First-principles data

[PBEsol ΔSCF on r²SCAN+rVV10 geometries] clean monoclinic HfO2(001) slab, Xe atom (bonded to Hf of the surface) of reacted XeF2 (split into Xe (on Hf) and 2 × F (on Hf)), adsorbed at a surface density of 0.95 × 10¹⁴ per cm² (remark: its lab check passed, but had no case like this; the surface is metastable, as it has a lower form; other products may be lower): Xe 3d5/2 binding energy (referenced to the vacuum level of the adsorbate-free surface, calibrated to one measured line) = 675.64 eV